According to DFT-PBEsol, a neutral Pd interstitial in Cd1 La1 Pd1 in P31m, No. 157 (27-atom cell) has a D(E) averaged from about 0.4 eV below to about 0.4 eV above EF of 0.650 states/eV per atom.